{"compound": "a free-standing (101) film of 12 cation layers cut from polar orthorhombic (Pca21) Hf0.5Zr0.5O2", "system": "polar axis c, Hf and Zr in alternate planes, with 1 × (OH⁻ added on the positive face and H⁺ added on the negative face) per 37 Å² cell", "method": "r2SCAN+rVV10", "remark": "not checked against measurements", "film-center polar displacement along the bulk polar direction divided by the bulk polar displacement [%]": 108, "magnitude of the in-plane cation–anion polar displacement at the film center [Å]": 0.220, "mid-film polar displacement δz (cations relative to anions, z toward the positive face) [Å]": 0.220}
{"compound": "freestanding HfO2 membrane with (101) faces and 8 cation layers, derived from the polar oIII polymorph (Pca2_1)", "system": "polar axis: c, adsorbed H2O: 4 per face, cell area: 36 Å²", "method": "r2SCAN+rVV10", "remark": "not checked against measurements; it may have no barrier to the lower form; only metastable", "film-center polar displacement along the bulk polar direction divided by the bulk polar displacement [%]": 55, "magnitude of the in-plane cation–anion polar displacement at the film center [Å]": 0.158, "mid-film polar displacement δz (cations relative to anions, z toward the positive face) [Å]": 0.066}